Computed values

Q: What does r2SCAN give for Fe2Ni8Al (C2/m)?
A: The m(Fe) is 3.07 Bohr magnetons and the m(Al) is -0.05 Bohr magnetons.